Simulation summary

Task: estimate the PBEsol result for BiInS2(010) [C2/m] (t_film = 9.3 Å).
Answer: γ_surf 0.43 J m-2

Q: What does HSE06 give for AlAs3In4P2(010) [Cm] (t_film = 6.3 Å)?
A: The γ_surf is 0.68 J m-2.